According to DD-RSH-CAM, a Bi dopant on an In site in In3AlAs4 [P-43m] (alloy with an ordered atomic arrangement) has a nearest-neighbour Bi–As distance, charge state +2 of 2.70 angstrom and a displacement of Bi from the lattice site in charge state +2 of 0.00 angstrom.